Calculated properties

formula	case	theory	remark	electric quadrupole coupling constant C_Q of the O-17 nucleus [MHz]
amorphous InGaZnO4 of low density (5.53 g/cm³)	O atom (bonded to 2 Ga and 1 Zn at 1.87 to 1.93 Å), defect-free, quenched sample 7	HSE06 on r2SCAN geometries	such values missed their lab check; a learned potential made the glass	5.06